Relaxed structures from a DFT study of B at the coincidence interface of Ir(111) with N-terminated wurtzite AlN(000-1)

They can include metastable forms and reference structures, such as a clean host or a free molecule. Learned potentials proposed many of the starting structures, and made any amorphous part.

A periodic cell (Al36BIr69N36), relaxed in r2SCAN with the first 30 atoms held:
142
Lattice="8.1561 4.7089 0 -8.1561 4.7089 0 0 0 23.4527" pbc="T T T"
N -0.908 1.564 20.079
N -3.626 3.134 20.088
N 1.811 3.134 20.088
N -3.626 6.273 20.079
N 1.811 6.273 20.079
N -0.908 7.843 20.088
N -6.345 4.703 20.174
N -0.908 4.703 20.174
N 4.53 4.703 20.174
Al -2.703 1.592 20.73
Al 2.735 1.592 20.73
Al 0.014 3.104 20.73
Al -2.753 4.704 20.73
Al 2.684 4.704 20.73
Al 8.121 4.704 20.73
Al 0.016 6.301 20.73
Al -2.704 7.813 20.73
Al 2.733 7.813 20.73
Ir -2.273 2.333 23.183
Ir 3.165 2.333 23.183
Ir 0.44 2.362 23.183
Ir -6.345 4.703 23.171
Ir -3.609 4.707 23.183
Ir -0.908 4.703 23.171
Ir 1.828 4.707 23.183
Ir 4.53 4.703 23.171
Ir 7.265 4.707 23.183
Ir 0.446 7.042 23.183
Ir -2.278 7.071 23.183
Ir 3.159 7.071 23.183
Ir -0.911 1.563 1.939
Ir 1.82 1.558 1.924
Ir -4.999 3.909 1.926
Ir -2.271 3.931 1.927
Ir 0.439 3.912 1.926
Ir 3.167 3.927 1.926
Ir 5.876 3.908 1.927
Ir -3.627 6.27 1.94
Ir -0.897 6.267 1.927
Ir 1.809 6.27 1.942
Ir 4.539 6.264 1.928
Ir 0.448 8.638 1.927
Ir 0.451 0.791 4.133
Ir -3.627 3.13 4.118
Ir -0.922 3.139 4.148
Ir 1.81 3.133 4.124
Ir 4.515 3.14 4.148
Ir -4.986 5.475 4.144
Ir -2.255 5.497 4.147
Ir 3.178 5.493 4.148
Ir -0.909 7.84 4.127
Ir 0.453 5.473 4.151
Ir 5.891 5.471 4.153
Ir 1.792 7.845 4.151
Ir 0.45 2.346 6.345
Ir -6.36 4.717 6.332
Ir -3.625 4.709 6.34
Ir 3.178 7.043 6.342
Ir -2.262 2.349 6.354
Ir 3.171 2.347 6.36
Ir -0.908 4.7 6.364
Ir 1.806 4.699 6.36
Ir 4.531 4.697 6.359
Ir 7.253 4.696 6.364
Ir -2.262 7.052 6.363
Ir 0.449 7.056 6.37
Ir -4.975 3.9 8.478
Ir -0.91 1.549 8.616
Ir 1.754 1.59 8.568
Ir -2.255 3.874 8.568
Ir 0.48 3.937 8.592
Ir 3.17 3.873 8.586
Ir 5.924 3.926 8.593
Ir 4.515 6.247 8.565
Ir -3.607 6.3 8.594
Ir -0.925 6.276 8.599
Ir 1.808 6.258 8.62
Ir 0.471 8.592 8.598
B -4.121 4.12 10.338
Ir 0.327 0.564 10.728
Ir -0.63 3.122 10.735
Ir 4.795 3.145 10.742
Ir 3.07 5.25 10.729
Ir 0.35 5.669 10.727
Ir 5.759 5.725 10.733
Ir 2.174 7.842 10.745
Ir -2.454 5.216 10.792
Ir -5.158 5.826 10.759
N 0.018 0.029 12.724
N -0.031 3.135 12.74
N 5.407 3.138 12.736
N 2.733 4.745 12.732
N 0.016 6.245 12.709
N 5.461 6.255 12.736
N -2.701 4.742 12.818
N -5.422 6.269 12.776
N 2.689 7.845 12.787
Al -3.623 3.135 13.224
Al 1.81 3.152 13.201
Al -0.901 7.846 13.176
Al -0.902 1.567 13.303
Al -6.343 4.712 13.288
Al -0.9 4.707 13.296
Al 4.533 4.713 13.279
Al -3.625 6.288 13.327
Al 1.808 6.281 13.302
N -3.622 3.134 15.147
N 1.812 3.143 15.13
N -0.904 7.846 15.115
N -0.904 1.567 15.192
N -6.345 4.71 15.183
N -0.898 4.708 15.187
N 4.532 4.709 15.174
N -3.625 6.283 15.211
N 1.809 6.274 15.194
Al 2.708 1.573 15.745
Al -5.434 3.143 15.741
Al 0.007 3.143 15.745
Al 5.447 3.147 15.742
Al -2.713 4.701 15.743
Al 2.722 4.702 15.742
Al -0.007 6.281 15.745
Al 5.432 6.277 15.746
Al 0.003 9.407 15.74
N 2.709 1.565 17.641
N -5.437 3.144 17.639
N 0.001 3.143 17.641
N 5.441 3.147 17.639
N -2.711 4.701 17.64
N 2.726 4.701 17.639
N -0.008 6.274 17.64
N 5.431 6.271 17.641
N 0.005 9.408 17.637
Al -0.906 1.565 18.196
Al -3.625 3.136 18.208
Al 1.812 3.136 18.211
Al -6.344 4.705 18.232
Al -0.906 4.706 18.233
Al 4.531 4.705 18.235
Al -3.625 6.276 18.193
Al 1.812 6.276 18.195
Al -0.906 7.846 18.211

A periodic cell (Al36BIr69N36), relaxed in r2SCAN with the first 30 atoms held:
142
Lattice="8.1561 4.7089 0 -8.1561 4.7089 0 0 0 23.4527" pbc="T T T"
N -0.908 1.564 20.079
N -3.626 3.134 20.088
N 1.811 3.134 20.088
N -3.626 6.273 20.079
N 1.811 6.273 20.079
N -0.908 7.843 20.088
N -6.345 4.703 20.174
N -0.908 4.703 20.174
N 4.53 4.703 20.174
Al -2.703 1.592 20.73
Al 2.735 1.592 20.73
Al 0.014 3.104 20.73
Al -2.753 4.704 20.73
Al 2.684 4.704 20.73
Al 8.121 4.704 20.73
Al 0.016 6.301 20.73
Al -2.704 7.813 20.73
Al 2.733 7.813 20.73
Ir -2.273 2.333 23.183
Ir 3.165 2.333 23.183
Ir 0.44 2.362 23.183
Ir -6.345 4.703 23.171
Ir -3.609 4.707 23.183
Ir -0.908 4.703 23.171
Ir 1.828 4.707 23.183
Ir 4.53 4.703 23.171
Ir 7.265 4.707 23.183
Ir 0.446 7.042 23.183
Ir -2.278 7.071 23.183
Ir 3.159 7.071 23.183
Ir -0.909 1.566 1.938
Ir 1.822 1.559 1.927
Ir -4.998 3.911 1.926
Ir -2.271 3.934 1.928
Ir 0.438 3.914 1.927
Ir 3.167 3.933 1.926
Ir 5.877 3.912 1.924
Ir -3.629 6.274 1.94
Ir -0.9 6.269 1.926
Ir 1.808 6.274 1.942
Ir 4.539 6.269 1.927
Ir 0.45 8.641 1.927
Ir 0.462 0.79 4.148
Ir -3.628 3.137 4.127
Ir 1.809 3.136 4.118
Ir 4.518 3.144 4.145
Ir -4.984 5.474 4.147
Ir -2.256 5.499 4.148
Ir 0.452 5.48 4.147
Ir 5.899 5.484 4.133
Ir -0.908 7.844 4.124
Ir -0.923 3.142 4.153
Ir 3.181 5.504 4.151
Ir 1.797 7.851 4.152
Ir 3.174 2.348 6.34
Ir 1.794 4.708 6.341
Ir 4.549 4.711 6.332
Ir 7.247 4.71 6.345
Ir 0.451 2.346 6.354
Ir -2.276 2.351 6.364
Ir -6.347 4.707 6.365
Ir -3.633 4.703 6.362
Ir -0.913 4.706 6.359
Ir -2.268 7.059 6.359
Ir 0.451 7.066 6.361
Ir 3.171 7.063 6.369
Ir 3.147 3.922 8.478
Ir -0.917 1.575 8.616
Ir 1.767 1.577 8.569
Ir -4.974 3.935 8.598
Ir -2.279 3.886 8.595
Ir 0.436 3.947 8.564
Ir 5.939 3.957 8.568
Ir -3.61 6.246 8.594
Ir -0.946 6.297 8.586
Ir 1.803 6.286 8.62
Ir 4.491 6.274 8.598
Ir 0.452 8.596 8.593
B 2.917 3.068 10.339
Ir 0.303 0.545 10.736
Ir -0.638 3.13 10.732
Ir 2.987 5.174 10.745
Ir -2.387 5.253 10.743
Ir 0.296 5.697 10.729
Ir 5.767 5.705 10.728
Ir 2.018 7.84 10.726
Ir 4.91 3.114 10.758
Ir -5.125 5.784 10.792
N 0.016 0.021 12.74
N -0.028 3.123 12.735
N -2.701 4.728 12.737
N 0.028 6.24 12.733
N 5.457 6.24 12.724
N 2.685 7.844 12.709
N 2.734 4.728 12.787
N -5.413 6.239 12.816
N -2.731 7.832 12.776
Al -3.626 3.128 13.176
Al 1.812 3.132 13.223
Al -0.891 7.836 13.202
Al -0.907 1.56 13.302
Al -6.344 4.697 13.296
Al -0.9 4.697 13.279
Al 4.537 4.699 13.288
Al -3.613 6.266 13.327
Al 1.821 6.273 13.302
N -3.625 3.13 15.115
N 1.809 3.131 15.146
N -0.899 7.838 15.131
N -0.906 1.561 15.192
N -6.345 4.694 15.187
N -0.903 4.7 15.175
N 4.536 4.701 15.183
N -3.617 6.268 15.211
N 1.814 6.275 15.194
Al -5.429 3.135 15.745
Al 0.004 3.136 15.746
Al -2.713 4.688 15.742
Al 2.723 4.695 15.741
Al -5.444 6.269 15.743
Al -0.004 6.271 15.743
Al 5.43 6.274 15.74
Al -2.707 7.847 15.745
Al 0.003 9.401 15.745
N -5.434 3.14 17.64
N 0 3.14 17.641
N 5.441 3.141 17.641
N -2.711 4.693 17.639
N 2.726 4.697 17.639
N -5.445 6.267 17.641
N -0.008 6.267 17.639
N 5.43 6.27 17.637
N 0.006 9.406 17.641
Al -0.907 1.563 18.196
Al -3.624 3.132 18.212
Al 1.813 3.132 18.208
Al -6.343 4.702 18.233
Al -0.906 4.701 18.234
Al 4.531 4.702 18.232
Al -3.624 6.271 18.193
Al 1.813 6.271 18.195
Al -0.906 7.841 18.211

A periodic cell (Al36BIr68N36), relaxed in r2SCAN with the first 30 atoms held:
141
Lattice="8.1561 4.7089 0 -8.1561 4.7089 0 0 0 23.4527" pbc="T T T"
N -0.908 1.564 20.079
N -3.626 3.134 20.088
N 1.811 3.134 20.088
N -3.626 6.273 20.079
N 1.811 6.273 20.079
N -0.908 7.843 20.088
N -6.345 4.703 20.174
N -0.908 4.703 20.174
N 4.53 4.703 20.174
Al -2.703 1.592 20.73
Al 2.735 1.592 20.73
Al 0.014 3.104 20.73
Al -2.753 4.704 20.73
Al 2.684 4.704 20.73
Al 8.121 4.704 20.73
Al 0.016 6.301 20.73
Al -2.704 7.813 20.73
Al 2.733 7.813 20.73
Ir -2.273 2.333 23.183
Ir 3.165 2.333 23.183
Ir 0.44 2.362 23.183
Ir -6.345 4.703 23.171
Ir -3.609 4.707 23.183
Ir -0.908 4.703 23.171
Ir 1.828 4.707 23.183
Ir 4.53 4.703 23.171
Ir 7.265 4.707 23.183
Ir 0.446 7.042 23.183
Ir -2.278 7.071 23.183
Ir 3.159 7.071 23.183
Ir -0.92 1.557 1.947
Ir 1.81 1.553 1.935
Ir -5.009 3.906 1.933
Ir -2.279 3.922 1.932
Ir 0.429 3.905 1.933
Ir 3.155 3.923 1.933
Ir 5.87 3.906 1.932
Ir -0.908 6.263 1.929
Ir 1.799 6.268 1.945
Ir 4.524 6.257 1.946
Ir 0.439 8.641 1.942
Ir -3.634 6.263 1.953
Ir -3.644 3.124 4.131
Ir 1.791 3.123 4.135
Ir -2.28 5.489 4.146
Ir -0.925 7.838 4.142
Ir 0.443 0.785 4.173
Ir -0.937 3.126 4.169
Ir 4.494 3.132 4.162
Ir -5.004 5.461 4.17
Ir 0.434 5.459 4.152
Ir 3.156 5.482 4.169
Ir 5.876 5.464 4.163
Ir 1.78 7.839 4.163
Ir -2.286 2.345 6.376
Ir 3.128 2.345 6.367
Ir 0.415 2.36 6.424
Ir -6.376 4.687 6.386
Ir -3.65 4.689 6.372
Ir -0.929 4.686 6.364
Ir 1.771 4.684 6.37
Ir 4.503 4.687 6.376
Ir 7.225 4.689 6.382
Ir -2.291 7.03 6.355
Ir 0.429 7.026 6.364
Ir 3.147 7.04 6.371
Ir 1.717 1.557 8.629
Ir -4.993 3.918 8.587
Ir -2.309 3.871 8.582
Ir 3.108 3.871 8.588
Ir 5.875 3.883 8.566
Ir -0.976 6.231 8.585
Ir 1.781 6.228 8.627
Ir 4.479 6.247 8.589
Ir -3.686 6.252 8.601
Ir 0.413 8.543 8.591
Ir -0.952 1.542 8.654
Ir 0.366 3.797 9.035
Ir 0.32 0.486 10.701
Ir 4.782 3.124 10.725
Ir -2.404 5.328 10.696
Ir 3.043 5.263 10.731
Ir 5.746 5.586 10.696
Ir -5.12 5.691 10.732
Ir 2.091 7.829 10.738
Ir 0.291 5.841 10.766
B 0.145 3.804 11.116
N 0.098 3.227 12.459
N 0.057 0.057 12.715
N -2.631 1.573 12.654
N -5.425 3.149 12.736
N 5.44 3.149 12.726
N -2.637 4.738 12.683
N 2.791 4.776 12.744
N -5.37 6.258 12.729
N 0.059 6.314 12.792
Al -3.581 3.151 13.139
Al -0.841 1.628 13.173
Al 1.924 3.164 13.175
Al -0.858 4.766 13.248
Al -0.878 7.894 13.192
Al -6.301 4.718 13.264
Al 4.592 4.741 13.262
Al -3.571 6.278 13.28
Al 1.859 6.307 13.31
N -0.851 1.623 15.092
N -3.587 3.154 15.086
N 1.848 3.156 15.091
N -0.863 4.71 15.135
N -0.879 7.877 15.121
N -6.31 4.723 15.159
N 4.577 4.733 15.156
N -3.584 6.287 15.172
N 1.85 6.294 15.195
Al 0.032 0.026 15.706
Al -2.676 1.598 15.702
Al -5.394 3.161 15.726
Al 0.047 3.164 15.73
Al 5.474 3.161 15.729
Al -2.681 4.706 15.719
Al 2.762 4.721 15.727
Al -5.409 6.289 15.722
Al 0.024 6.301 15.72
N 0.021 0.012 17.613
N -2.697 1.577 17.609
N -5.414 3.156 17.627
N 0.023 3.154 17.622
N 5.455 3.154 17.627
N -2.69 4.708 17.62
N 2.747 4.708 17.625
N -5.425 6.284 17.621
N 0.007 6.282 17.621
Al -0.888 1.578 18.196
Al -3.605 3.144 18.204
Al 1.834 3.144 18.208
Al -6.328 4.716 18.224
Al -0.889 4.716 18.231
Al 4.552 4.717 18.225
Al -3.607 6.283 18.191
Al 1.829 6.285 18.188
Al -0.89 7.858 18.201

A periodic cell (Al36BIr69N36), relaxed in r2SCAN with the first 30 atoms held:
142
Lattice="8.1561 4.7089 0 -8.1561 4.7089 0 0 0 23.4527" pbc="T T T"
N -0.908 1.564 20.079
N -3.626 3.134 20.088
N 1.811 3.134 20.088
N -3.626 6.273 20.079
N 1.811 6.273 20.079
N -0.908 7.843 20.088
N -6.345 4.703 20.174
N -0.908 4.703 20.174
N 4.53 4.703 20.174
Al -2.703 1.592 20.73
Al 2.735 1.592 20.73
Al 0.014 3.104 20.73
Al -2.753 4.704 20.73
Al 2.684 4.704 20.73
Al 8.121 4.704 20.73
Al 0.016 6.301 20.73
Al -2.704 7.813 20.73
Al 2.733 7.813 20.73
Ir -2.273 2.333 23.183
Ir 3.165 2.333 23.183
Ir 0.44 2.362 23.183
Ir -6.345 4.703 23.171
Ir -3.609 4.707 23.183
Ir -0.908 4.703 23.171
Ir 1.828 4.707 23.183
Ir 4.53 4.703 23.171
Ir 7.265 4.707 23.183
Ir 0.446 7.042 23.183
Ir -2.278 7.071 23.183
Ir 3.159 7.071 23.183
Ir -0.9 1.569 1.94
Ir 1.831 1.563 1.926
Ir -4.986 3.914 1.925
Ir -2.259 3.934 1.926
Ir 0.449 3.913 1.93
Ir 3.178 3.935 1.925
Ir 5.887 3.917 1.927
Ir -3.615 6.279 1.936
Ir -0.886 6.27 1.925
Ir 1.821 6.276 1.94
Ir 4.55 6.273 1.926
Ir 0.461 8.646 1.925
Ir 0.48 0.802 4.149
Ir -3.599 3.139 4.133
Ir 1.826 3.144 4.125
Ir -0.902 3.151 4.15
Ir 4.537 3.153 4.143
Ir -4.957 5.488 4.131
Ir 3.2 5.506 4.146
Ir 5.912 5.486 4.147
Ir -0.888 7.852 4.115
Ir 1.818 7.861 4.136
Ir -2.234 5.511 4.153
Ir 0.475 5.485 4.152
Ir 3.216 2.369 6.334
Ir -6.31 4.724 6.328
Ir -3.608 4.722 6.345
Ir 0.488 7.064 6.334
Ir -2.24 2.36 6.363
Ir 0.482 2.368 6.377
Ir -0.884 4.716 6.359
Ir 1.84 4.713 6.361
Ir 4.556 4.72 6.359
Ir 7.277 4.725 6.358
Ir -2.234 7.081 6.355
Ir 3.194 7.078 6.352
Ir 1.833 1.627 8.548
Ir 0.504 8.598 8.505
Ir -0.892 1.589 8.627
Ir -2.242 3.897 8.569
Ir 0.497 3.948 8.603
Ir 3.225 3.898 8.581
Ir 5.967 3.944 8.603
Ir -4.908 3.957 8.571
Ir -3.564 6.299 8.597
Ir -0.889 6.282 8.557
Ir 1.826 6.261 8.604
Ir 4.498 6.315 8.569
B -6.836 5.09 10.18
Ir 4.822 3.149 10.746
Ir -0.72 3.194 10.732
Ir 3.017 5.241 10.735
Ir -2.356 5.253 10.722
Ir -4.981 5.746 10.728
Ir 0.312 5.762 10.746
Ir 2.077 7.833 10.741
Ir 7.695 4.515 10.811
Ir 5.613 5.848 10.799
N -0.084 3.079 12.693
N -2.739 4.724 12.738
N 2.685 4.71 12.731
N -5.477 6.21 12.715
N 2.635 7.822 12.749
N 5.343 3.107 12.772
N -0.018 6.198 12.769
N 5.377 6.26 12.789
N -0.103 9.351 12.827
Al -3.683 3.149 13.215
Al 1.768 3.106 13.164
Al -0.963 1.531 13.302
Al -6.422 4.678 13.267
Al -0.944 4.66 13.29
Al 4.476 4.684 13.295
Al -3.685 6.248 13.309
Al 1.772 6.249 13.313
Al -0.981 7.755 13.267
N -3.669 3.127 15.138
N 1.772 3.113 15.107
N -0.947 1.545 15.193
N -6.396 4.685 15.166
N -0.942 4.67 15.181
N 4.492 4.685 15.187
N -3.671 6.249 15.198
N 1.778 6.253 15.202
N -0.958 7.793 15.177
Al 2.665 1.544 15.735
Al -0.027 3.112 15.743
Al -2.751 4.68 15.748
Al 2.683 4.673 15.741
Al 5.389 6.262 15.742
Al 2.681 7.837 15.742
Al -0.045 9.377 15.739
Al 5.394 3.116 15.758
Al -0.04 6.239 15.758
N -0.018 3.128 17.639
N 5.41 3.13 17.649
N -2.732 4.689 17.642
N 2.702 4.684 17.638
N -5.471 6.258 17.634
N -0.028 6.251 17.65
N 5.406 6.261 17.639
N 2.696 7.842 17.639
N -0.019 9.394 17.637
Al -0.927 1.552 18.195
Al -3.646 3.125 18.21
Al 1.793 3.122 18.212
Al -6.368 4.694 18.234
Al -0.925 4.689 18.238
Al 4.509 4.694 18.235
Al -3.649 6.262 18.197
Al 1.794 6.262 18.197
Al -0.928 7.829 18.208

A periodic cell (Al36BIr69N36), relaxed in r2SCAN with the first 30 atoms held:
142
Lattice="8.1561 4.7089 0 -8.1561 4.7089 0 0 0 23.4527" pbc="T T T"
N -0.908 1.564 20.079
N -3.626 3.134 20.088
N 1.811 3.134 20.088
N -3.626 6.273 20.079
N 1.811 6.273 20.079
N -0.908 7.843 20.088
N -6.345 4.703 20.174
N -0.908 4.703 20.174
N 4.53 4.703 20.174
Al -2.703 1.592 20.73
Al 2.735 1.592 20.73
Al 0.014 3.104 20.73
Al -2.753 4.704 20.73
Al 2.684 4.704 20.73
Al 8.121 4.704 20.73
Al 0.016 6.301 20.73
Al -2.704 7.813 20.73
Al 2.733 7.813 20.73
Ir -2.273 2.333 23.183
Ir 3.165 2.333 23.183
Ir 0.44 2.362 23.183
Ir -6.345 4.703 23.171
Ir -3.609 4.707 23.183
Ir -0.908 4.703 23.171
Ir 1.828 4.707 23.183
Ir 4.53 4.703 23.171
Ir 7.265 4.707 23.183
Ir 0.446 7.042 23.183
Ir -2.278 7.071 23.183
Ir 3.159 7.071 23.183
Ir -0.91 1.564 1.938
Ir 1.822 1.558 1.925
Ir -4.998 3.91 1.924
Ir -2.27 3.932 1.924
Ir 0.44 3.91 1.924
Ir 3.169 3.928 1.923
Ir 5.879 3.913 1.923
Ir -3.627 6.273 1.938
Ir -0.897 6.267 1.924
Ir 1.81 6.271 1.938
Ir 4.537 6.268 1.924
Ir 0.449 8.64 1.925
Ir 0.457 0.791 4.139
Ir -3.623 3.132 4.118
Ir -0.921 3.142 4.146
Ir 1.811 3.137 4.118
Ir 4.514 3.14 4.147
Ir -4.978 5.478 4.138
Ir -2.255 5.496 4.146
Ir 0.452 5.474 4.145
Ir 3.182 5.499 4.147
Ir 5.892 5.473 4.146
Ir -0.91 7.84 4.118
Ir 1.797 7.844 4.139
Ir -2.268 2.354 6.348
Ir -6.344 4.704 6.316
Ir 1.808 4.7 6.347
Ir 4.53 4.703 6.348
Ir -2.26 7.057 6.348
Ir 0.449 2.348 6.353
Ir 3.174 2.346 6.352
Ir -3.626 4.709 6.353
Ir -0.907 4.704 6.353
Ir 7.25 4.709 6.352
Ir 0.456 7.057 6.353
Ir 3.168 7.057 6.351
Ir 1.806 1.68 8.525
Ir -4.883 3.865 8.524
Ir 0.355 8.566 8.524
Ir -0.925 1.583 8.608
Ir -2.252 3.902 8.588
Ir 0.459 3.941 8.587
Ir 3.192 3.893 8.574
Ir 5.901 3.952 8.573
Ir 1.807 6.248 8.608
Ir -3.6 6.281 8.608
Ir -0.929 6.269 8.589
Ir 4.497 6.267 8.575
B -6.344 4.704 9.742
Ir -0.656 3.131 10.74
Ir 4.836 3.16 10.737
Ir 3.041 5.21 10.738
Ir -2.394 5.272 10.741
Ir 0.329 5.706 10.741
Ir 5.713 5.739 10.738
Ir 0.188 0.555 10.824
Ir -5.047 5.829 10.824
Ir 2.137 7.726 10.823
N -0.039 3.131 12.745
N 5.41 3.132 12.746
N -2.703 4.738 12.746
N 2.729 4.727 12.747
N 0.021 6.242 12.745
N 5.451 6.252 12.746
N -0.002 0.027 12.801
N -5.41 6.258 12.801
N 2.69 7.826 12.8
Al -3.618 3.137 13.206
Al 1.805 3.139 13.206
Al -0.908 7.834 13.206
Al -0.919 1.576 13.332
Al -6.345 4.704 13.306
Al -0.907 4.704 13.287
Al 4.53 4.703 13.285
Al -3.61 6.279 13.333
Al 1.808 6.257 13.333
N -3.622 3.136 15.137
N 1.807 3.136 15.137
N -0.907 7.838 15.137
N -0.912 1.569 15.214
N -6.345 4.704 15.195
N -0.907 4.704 15.183
N 4.53 4.704 15.181
N -3.62 6.275 15.214
N 1.809 6.267 15.214
Al 2.71 1.568 15.746
Al -5.432 3.139 15.746
Al 0 9.404 15.746
Al 0.004 3.143 15.752
Al 5.444 3.143 15.752
Al -2.714 4.695 15.752
Al 2.721 4.692 15.752
Al -0.012 6.273 15.752
Al 5.424 6.276 15.752
N -5.436 3.142 17.642
N 0 3.144 17.646
N 5.438 3.144 17.645
N -2.712 4.697 17.645
N 2.725 4.697 17.645
N -5.446 6.271 17.642
N -0.01 6.269 17.646
N 5.426 6.27 17.645
N 0.004 9.407 17.642
Al -0.908 1.564 18.197
Al -3.627 3.134 18.213
Al 1.811 3.133 18.213
Al -6.345 4.703 18.234
Al -0.908 4.703 18.239
Al 4.53 4.703 18.238
Al -3.626 6.274 18.196
Al 1.812 6.273 18.197
Al -0.907 7.843 18.213

A periodic cell (Al36BIr69N36), relaxed in r2SCAN with the first 30 atoms held:
142
Lattice="8.1561 4.7089 0 -8.1561 4.7089 0 0 0 23.4527" pbc="T T T"
N -0.908 1.564 20.079
N -3.626 3.134 20.088
N 1.811 3.134 20.088
N -3.626 6.273 20.079
N 1.811 6.273 20.079
N -0.908 7.843 20.088
N -6.345 4.703 20.174
N -0.908 4.703 20.174
N 4.53 4.703 20.174
Al -2.703 1.592 20.73
Al 2.735 1.592 20.73
Al 0.014 3.104 20.73
Al -2.753 4.704 20.73
Al 2.684 4.704 20.73
Al 8.121 4.704 20.73
Al 0.016 6.301 20.73
Al -2.704 7.813 20.73
Al 2.733 7.813 20.73
Ir -2.273 2.333 23.183
Ir 3.165 2.333 23.183
Ir 0.44 2.362 23.183
Ir -6.345 4.703 23.171
Ir -3.609 4.707 23.183
Ir -0.908 4.703 23.171
Ir 1.828 4.707 23.183
Ir 4.53 4.703 23.171
Ir 7.265 4.707 23.183
Ir 0.446 7.042 23.183
Ir -2.278 7.071 23.183
Ir 3.159 7.071 23.183
Ir -0.91 1.581 1.936
Ir 1.82 1.578 1.924
Ir -4.994 3.932 1.92
Ir -2.27 3.948 1.924
Ir 0.436 3.93 1.921
Ir 3.167 3.949 1.925
Ir 5.876 3.932 1.926
Ir -3.629 6.294 1.939
Ir -0.899 6.287 1.925
Ir 1.809 6.293 1.937
Ir 4.54 6.285 1.925
Ir 0.45 8.66 1.923
Ir 0.459 0.826 4.147
Ir -3.628 3.17 4.123
Ir -0.925 3.172 4.142
Ir 1.804 3.171 4.114
Ir 4.511 3.179 4.145
Ir -4.987 5.51 4.146
Ir -2.261 5.532 4.142
Ir 0.453 5.512 4.136
Ir 3.178 5.533 4.147
Ir -0.907 7.883 4.114
Ir 1.806 7.891 4.13
Ir 5.888 5.518 4.15
Ir 3.156 2.408 6.339
Ir -0.909 4.753 6.332
Ir 1.8 4.754 6.345
Ir -2.266 7.112 6.335
Ir 0.46 7.119 6.324
Ir 3.173 7.11 6.346
Ir -2.268 2.408 6.37
Ir 0.444 2.401 6.36
Ir -6.352 4.751 6.353
Ir -3.63 4.759 6.365
Ir 4.526 4.757 6.356
Ir 7.243 4.755 6.353
Ir -3.704 6.35 8.539
Ir -0.865 6.368 8.487
Ir -0.914 1.62 8.617
Ir 1.773 1.652 8.584
Ir -4.963 3.995 8.589
Ir -2.279 3.975 8.573
Ir 0.46 4.005 8.581
Ir 3.163 3.97 8.567
Ir 5.9 4.009 8.56
Ir 1.828 6.335 8.592
Ir 4.493 6.354 8.598
Ir 0.447 8.662 8.567
Ir -2.204 5.795 10.528
Ir 0.324 0.568 10.732
Ir 4.701 3.246 10.716
Ir 3.027 5.315 10.726
Ir -5.125 5.732 10.701
Ir 5.75 5.722 10.739
Ir 0.369 5.768 10.693
Ir 2.064 7.888 10.724
Ir -0.603 3.11 10.781
B -2.193 4.092 11.485
N 2.74 4.678 12.728
N -5.382 6.161 12.732
N 0.002 6.167 12.744
N -2.746 7.73 12.722
N 2.674 7.771 12.748
N 0.016 9.384 12.732
N 0.022 3.046 12.799
N -2.67 4.469 12.793
N 5.463 6.14 12.778
Al 1.862 3.058 13.188
Al -0.898 7.785 13.177
Al -0.895 1.492 13.322
Al -3.69 2.939 13.299
Al -6.344 4.64 13.275
Al 4.536 4.598 13.28
Al -3.604 6.16 13.277
Al 1.798 6.203 13.296
Al -0.807 4.606 13.371
N 1.835 3.073 15.127
N -0.899 7.787 15.118
N -0.902 1.507 15.212
N -3.637 3.047 15.181
N -6.339 4.648 15.175
N -0.892 4.644 15.222
N 4.536 4.628 15.177
N -3.599 6.18 15.164
N 1.812 6.214 15.193
Al 2.728 4.64 15.743
Al -5.428 6.213 15.734
Al -2.704 7.777 15.732
Al 0.008 9.35 15.744
Al 0.029 3.071 15.757
Al -2.71 4.619 15.764
Al -0.001 6.232 15.757
Al 5.437 6.193 15.765
Al 2.708 7.792 15.762
N 0.011 3.106 17.645
N -2.709 4.659 17.648
N 2.729 4.667 17.639
N -5.435 6.235 17.631
N -0.006 6.24 17.645
N -2.715 7.809 17.629
N 2.716 7.818 17.648
N 0.01 9.373 17.639
N 5.433 6.228 17.651
Al -0.902 1.532 18.201
Al -3.626 3.097 18.215
Al 1.821 3.102 18.213
Al -6.342 4.676 18.239
Al -0.9 4.671 18.239
Al 4.533 4.665 18.239
Al -3.62 6.239 18.202
Al 1.814 6.242 18.203
Al -0.905 7.814 18.214
